Simulation summary

## TlCoF6 in R-3, Ge substituting for Tl, 1 in 4
r²SCAN results
net μ_spin per cell: 15 μ_B

## LiLa2RuO6 in #12, cobalt atom occupying a ruthenium lattice site, 1 out of 4
optB88-vdW results
remark: not the ground state
net μ_spin per cell: 9.007 μ_B
maximum local spin moment: 1.562 μ_B

## CdSnPSb in #24, vanadium atom occupying a tin lattice site, 1 out of 8
DFT-LDA results
net μ_spin per cell: 0.932 μ_B
maximum local spin moment: 1.589 μ_B

## SrCaPb in #62, gallium atom occupying a lead lattice site, 1 out of 8
DFT-LDA results
remark: doubtful: the moment doesn't fit the electron count, so bands are partly filled on this k-mesh
net μ_spin per cell: 0.561 μ_B
maximum local spin moment: 0.193 μ_B

## A-type Gd2O3
GGA-PBEsol results
net μ_spin per cell: 84 μ_B
maximum local spin moment: 6.839 μ_B

## SrHgO2 in #166, neutral strontium monovacancy, 28-atom host supercell
r²SCAN results
net μ_spin per cell: 2 μ_B
maximum local spin moment: 0.175 μ_B

## rutile GeO2 in #136, niobium atom occupying a germanium lattice site, 1 out of 16
r²SCAN results
net μ_spin per cell: 1 μ_B

## InGeI3 in #63, lead atom occupying an indium lattice site, 1 out of 6
AM05 results
remark: doubtful
net μ_spin per cell: 0.002 μ_B
maximum local spin moment: 0.000 μ_B

## SrBi2O4 in #12, zirconium atom occupying a bismuth lattice site (site 2 of 2), 1 out of 8
vdW-DF-cx results
net μ_spin per cell: 1 μ_B

## Mg2SiO4 in #36, tungsten atom occupying a silicon lattice site, 1 out of 10
GGA-PBEsol results
remark: doubtful: the run may have ended in a false, metastable or unconverged electronic or spin state
net μ_spin per cell: 2 μ_B

## ordered Mg0.25Cd0.75Se in #156, neutral magnesium monovacancy, 32-atom host supercell
LAK results
net μ_spin per cell: 2 μ_B
maximum local spin moment: 0.401 μ_B

## Hf3Ti2S10, Cl substituting for S (site 3 of 5) in a sheet, 1 in 20
r²SCAN results
remark: doubtful
net μ_spin per cell: 0.333 μ_B
maximum local spin moment: 0.205 μ_B

## BiMn7O12 in #8, neutral manganese monovacancy (site 3 of 5), 40-atom host supercell
HSE results
net μ_spin per cell: 49 μ_B
maximum local spin moment: 3.654 μ_B

## InGaSTe in #187, arsenic atom occupying a tellurium lattice site, 1 out of 8
rVV10 results
remark: doubtful
net μ_spin per cell: 0.221 μ_B
maximum local spin moment: 0.049 μ_B

## Na2SiTeO6 in #146, neutral silicon-on-tellurium antisite defect, 40-atom host supercell
PBEsol+D3(BJ) results
net μ_spin per cell: 2 μ_B
maximum local spin moment: 0.430 μ_B